{"compound": "VSn2TaO8", "space_group": "Immm, no. 71", "method": "DFT (r2SCAN)", "maximum site-projected spin moment [μB]": 1.631}
{"compound": "ordered SnS1.5Se0.5", "space_group": "P-1, no. 2", "method": "DFT (LDA)", "mean atomic volume [A^3/atom]": 22.3}